{"formula": "OH-terminated amorphous SiO2 (4.1 OH nm⁻²)", "case": "diethyl sulfide adsorbed, 1.45 nm² supercell", "xc": "transition-state theory on optB88-vdW//r²SCAN+rVV10", "remark": "not checked against measurements; one patch of a glass that a learned potential made; the slab has a lower form", "Arrhenius activation energy of molecular desorption at 250 °C [eV]": 1.06, "decadic logarithm of the molecular desorption rate constant in s⁻¹ at 150 °C": 3.4, "decadic logarithm of the molecular desorption rate constant in s⁻¹ at 250 °C": 5.9, "decadic logarithm of the molecular desorption rate constant in s⁻¹ at 350 °C": 7.5, "decadic logarithm of the molecular desorption rate constant in s⁻¹ at 450 °C": 8.6}